## HfIr2O8W (Pmmm)
MACE-MPA-0 (machine-learned potential) results
lowest Γ-point phonon frequency excluding acoustic modes (imaginary reported as negative): 55.88 cm^-1

## YSc2N3 (P-3m1)
MACE-MPA-0+D3(BJ) (machine-learned potential) results
lowest Γ-point phonon frequency excluding acoustic modes (imaginary reported as negative): 155.2 cm^-1

## Cd3Se2Te (P3m1), under biaxial strain of +2% in the (0001) plane
bond-order (force field) results
lowest Γ-point phonon frequency excluding acoustic modes (imaginary reported as negative): 47.15 cm^-1

## NdS (Fm-3m), -1.2% uniaxial strain along [001]
PBE results
lowest Γ-point phonon frequency excluding acoustic modes (imaginary reported as negative): 240.0 cm^-1

## wurtzite GeSi (P6_3mc), ε = -3.6% along [0001], all other strain components zero
Tersoff (force field) results
lowest Γ-point phonon frequency excluding acoustic modes (imaginary reported as negative): 118.4 cm^-1

## GeHfO8Si2 (P3)
MACE-MPA-0 (machine-learned potential) results
lowest Γ-point phonon frequency excluding acoustic modes (imaginary reported as negative): -32.34 cm^-1

## Al2BiO6Ti (R3)
PET-OMat-S (machine-learned potential) results
lowest Γ-point phonon frequency excluding acoustic modes (imaginary reported as negative): 123.9 cm^-1

## CdS3Zn2 (P3m1), under biaxial strain of +1.2% in the (0001) plane
PBE results
lowest Γ-point phonon frequency excluding acoustic modes (imaginary reported as negative): 46.73 cm^-1
orientationally averaged electronic relative permittivity ε_r,∞: 6.104
zero-frequency electronic refractive index (directional average): 2.470